DFT results

## NaLiTaNbO6 (C2)
PW91 results
remark: doubtful: it includes the strain energy of another functional's geometry
alloy formation enthalpy from the C2 parent compounds Li2TaNbO6 and Na2TaNbO6: -2.337 meV atom⁻¹